First-principles data

Q: What does LAK on r2SCAN geometries give for a Ga atom (neighbours O at 1.83, 1.85, 1.86 and 1.94 Å; nearest metal Zn at 2.87 Å; 4.58 Å from the defect) at an O vacancy (charge +1; the missing O was bonded to 1 In, 1 Ga and 2 Zn; nearest metals Zn at 1.8 Å, Ga at 1.9 Å, In at 2.2 Å, Zn at 2.4 Å and In at 3.4 Å) in a-In–Ga–Zn–O with cation ratio In:Ga:Zn = 1:1:2 (remark: not checked against measurements; a learned potential made the glass; it may ionize in a larger cell; the isotropic part lacks core polarization; this form is never the stable one in HSE06)?
A: The ⁶⁹Ga Fermi-contact hyperfine constant is 109 MHz, the smallest-magnitude principal value of the ⁶⁹Ga hyperfine tensor is 106 MHz, the ⁶⁹Ga HFC tensor principal value of intermediate magnitude is 107 MHz and the principal value of A(⁶⁹Ga) with the largest magnitude is 115 MHz.

Task: estimate the r²SCAN result for an In atom (bonded to 4 O; 3.15 Å from the defect) at an O vacancy (charge 0; the missing O was bonded to 3 In and 1 Ga; nearest metals Ga at 1.7 Å, In at 2.0 Å, In at 2.5 Å, In at 2.7 Å and In at 3.2 Å) in amorphous In-Ga-O with In:Ga = 1:1 (remark: such values missed their lab check, which had only other elements; a learned potential made the glass; it may ionize in a larger cell).
Answer: QCC C_Q for In-115 274 MHz and electric-field-gradient (EFG) asymmetry η 0.65

Q: What does r2SCAN+rVV10 give for the reaction PhSH → SPh* + H* (by S-H scission, opening one of the surface's Si-O bonds; PhSH = benzenethiol) on methylated amorphous SiO$_2$ with 2.8 × 10¹⁴ Si-CH$_3$/cm² and 1.4 × 10¹⁴ OH/cm² (SiOCH model) (A = 1.45 nm² per cell) (remark: one patch of a glass that a learned potential made; the saddle may be that of another motion; the slab may have a lower form)?
A: The Bader charge of the reacting Si atom at the transition state is 3.24 e, the Bader charge of the reacting O atom at the transition state is -1.53 e, the Bader charge of the reacting S atom at the transition state is -0.59 e and the Bader charge of the reacting H atom at the transition state is 0.65 e.

Task: estimate the LAK on r2SCAN geometries result for an O atom (bonded to 1 In and 3 Zn; 3.43 Å from the defect) at an O vacancy (charge 0; the missing O was bonded to 1 In, 1 Ga and 2 Zn; nearest metals Ga at 1.7 Å, In at 1.8 Å, Zn at 1.9 Å, Zn at 2.8 Å and Zn at 2.9 Å) in a-In–Ga–Zn–O with cation ratio In:Ga:Zn = 5:1:6 (remark: such values missed their lab check; a learned potential made the glass; the sign means little, as η is near 1).
Answer: ¹⁷O QCC (C_Q) -3.26 MHz

Q: What does LAK on r2SCAN geometries give for a Zn atom (bonded to 4 O at 1.86 to 2.04 Å) in amorphous phase of InGaZnO$_4$ (270 K/ps quench) (undefected host, quenched structure no. 4) (remark: such values missed their lab check; a learned potential made the glass)?
A: The nuclear quadrupole coupling constant C_Q of ⁶⁷Zn is -23.9 MHz.

Task: estimate the r2SCAN with HSE06 band edges result for a Pd interstitial in ferroelectric orthorhombic hafnium oxide (remark: a lower state may be missing; less sure for a partly filled d or f shell; the host's gap may be too narrow).
Answer: E(+2/+1) - E$_{VBM}$ 2.47 eV, E$_{CBM}$ - E(+2/+1) 3.61 eV, E(+1/0) - E$_{VBM}$ 2.79 eV, E$_{CBM}$ - E(+1/0) 3.29 eV, E(0/−2) - E$_{VBM}$ 4.65 eV and E$_{CBM}$ - E(0/−2) 1.43 eV

Task: estimate the LDA on r2SCAN+rVV10 geometries result for a T-phase (P42/nmc) ZrO$_2$ (101) film with 5 layers of metal ions and vacuum on both sides (top and bottom surfaces each with 1 NH$_3$ added per 45 Å², Miller indices of the 3.6 × 3.6 × 5.2 Å cell) (remark: not checked against measurements).
Answer: surface energy per unit area (mean of both faces, relative to the crystal and free NH3 at 0 K) 0.87 J/m2, relative energy ΔE taking the bulk m-phase (P21/c) and isolated NH$_3$ at 0 K as zero 302.4 meV per cation, energy of the uncleaved crystal above the bulk monoclinic phase (space group P21/c) 54.7 meV per cation and reaction energy per NH$_3$ taken up by the bare film (negative if exothermic) -1.527 eV

Q: What does binary-encounter-Bethe (BEB) theory on Hartree-Fock orbitals with an ωB97M-V threshold give for gaseous Ti(NH2)4 (name: tetraamidotitanium) (remark: not checked against measurements; Hartree-Fock's electronic state may differ from DFT's)?
A: The peak electron-impact total ionization cross section (TICS) is 14.4 Å² and the peak position of the electron-impact ionization cross section is 78 eV.